Calculated properties

Formula	Space group	Case	Functional	Mean density of states in a window of roughly ±0.4 eV centred on EF [states/eV per atom]
Sr2Pd3AuGa4	P-4m2, #115	-	DFT-r2SCAN	0.472
NbWS2Se2	P3m1, #156	neutral vacancy on the Se sublattice (site 4 of 4), 48-atom simulation cell	GFN1-xTB (tight binding)	0.579
Zn2AlTe4	P-42m	-	DFT-r2SCAN	0.545
ZrTi2AgN	P4/mmm	Hf substituting for Zr, 25% Hf	DFT-r2SCAN	0.726
CaNiGa4	Pmma, #51	Ni-site Au, site fraction 1/4	DFT-HSE06	0.281
Ga5N4As	R3m, #160	N-site C (site 2 of 4), site fraction 1/16	AM05	0.070
Y3IrRhPtZn3	P3, #143	neutral vacancy on the Y sublattice, 27-atom simulation cell	DFT-PBEsol	0.471
FeAl2	Fd-3m, #227	neutral Al-on-Fe antisite defect, 24-atom simulation cell	DFT-PBEsol	0.652
ScHf3Zn8	P3m1, #156	neutral vacancy on the Hf sublattice (next to 4 Hf and 12 Zn), 36-atom simulation cell	rev-vdW-DF2	0.811
CaCu6O8	Fm-3m, #225	neutral vacancy on the Cu sublattice, 30-atom simulation cell	DFT (LDA)	0.514
Ba4CaInAl5	P-6m2	-	HISS	0.469
Cu2Al3	P-3m1, #164	Cu-site Ni, site fraction 1/12	DFT (LDA)	0.267
Sr4Sn2Bi5	P-1, #2	neutral vacancy on the Bi sublattice (site 3 of 3), 33-atom simulation cell	HISS	0.345
La6SnP2Se3	P-1	neutral P vacancy, 36-atom cell	DFT-HSE06	0.332
Sc4CoPd2Zn	R-3m	-	r2SCAN+rVV10	0.593
Ti4InC2P	P-6m2, #187	Ti-site Mg (site 2 of 2), site fraction 1/16	DFT (LDA)	0.519